[HSE06 hybrid DFT] N vacancy with 2 H atoms added near the interface between Al2O3 and Al0.25Ga0.75N(0001), 1.5 Å into the Al0.25Ga0.75N from interface 1, the Ga face, (0001), of Al0.25Ga0.75N against Al2O3 (remark: one site in one model; the defect moves or rebonds away from this site; includes a wider rearrangement of the stack; a lower state of another sort isn't counted; an unsure charge correction; its depth differs with its charge; not checked against measurements): binding energy (positive if bound) relative to 2 separate atoms of interstitial H 5.0 Å into the Al0.25Ga0.75N (Fermi level at mid-gap of Al0.25Ga0.75N) = 1.51 eV
[HSE06 (partly with r²SCAN force constants) + T-matrix and Boltzmann transport] corundum-type Ga2O3, N_{O}, charge +5, N relaxed off the site, like an interstitial beside a vacancy, no free-carrier scattering, 1e20 defects/cm³, averaged over directions (remark: the same calculation in r2SCAN missed its lab check on dopants that give free carriers; the defect's scattering is probably a little low): 200 K lattice thermal conductivity = 13.1 W/mK, 400 K lattice thermal conductivity = 7.58 W/mK, 600 K lattice thermal conductivity = 5.54 W/mK
[DD-r²SCAN] sphalerite (SZn), vanadium-for-zinc substitution, net spin 2 μB at charge +1 and 3 μB at charge 0: ΔQ in the one-dimensional configuration coordinate diagram (+1/0) = 2.47 amu^½ Å, maximum displacement of any atom between the q = +1 and q = 0 geometries = 0.24 Å
[DFT (PBEsol)] Al3Sc (Pm-3m, cubic), randomly distributed substitutional Hf on Sc sites, 2.9 per 100 lattice sites, or 12% of the Sc sites: root mean square deviation (RMSD) of atomic positions from the lattice sites = 0.00 Å, maximum principal strain of any cell against the equal-volume ideal crystal, uncertainty up to 2 percentage points = 0.1 %
[r2SCAN meta-GGA] AsIn (F-43m, cubic), under a constant hydrostatic pressure of 4 GPa, in tension along [111], other stresses relaxed, stress and strain counted from the hydrostatic state: true axial stress σt under 15% tensile strain = 13.6 GPa, true axial stress σt under 17.5% tensile strain = 14.8 GPa, true axial stress σt under 20% tensile strain = 15.3 GPa, true axial stress σt under 21.4% tensile strain = 15.3 GPa, true axial stress σt under 22.5% tensile strain = 15.2 GPa, true axial stress σt under 23.8% tensile strain = 15.0 GPa
[r²SCAN-D4/SMD//B3LYP-D4] the aqueous cleavage of the Si-Si bond of SiH(SiH3)2-SiH3 (a cluster model of silicon) by F⁻, 3 further explicit waters, etchant at 1 mol/L, associative path (remark: this method missed its lab check): Gibbs energy of activation at 25 °C taken as the largest increase from the reactants or any preceding minimum = 115.2 kJ mol⁻¹, log10 of the per-bond transition state theory rate in s⁻¹ at 25 °C in 1 M etchant = -7.4
[RPBE on rescaled r²SCAN geometries] an extra N atom in amorphous Ru70Ta30, in one cell, at the most stable site, with nearby atoms Ta 2.05, Ta 2.09, Ru 2.10, Ta 2.13, Ru 2.14 Å away, without zero-point energy (remark: not checked against measurements; a learned potential made the glass): dissolution energy per atom from gaseous N2 at the most stable site = -0.62 eV
[harmonic transition-state theory on RPBE//rev-vdW-DF2] formation of cyclo[CCH2CH2CHCHCHCH2CH]* and H* from cyclo[CH2CH2CHCHCH2CHCHCH]* on the Ir(100) facet: log10 of the rate constant of the forward reaction in s⁻¹ at 200 °C = 6.7, log10 of the rate constant of the forward reaction in s⁻¹ at 300 °C = 7.8, log10 of the rate constant of the forward reaction in s⁻¹ at 400 °C = 8.6, lg(k_rev/s⁻¹) at 300 °C, site-normalised, unit coverages = 5.8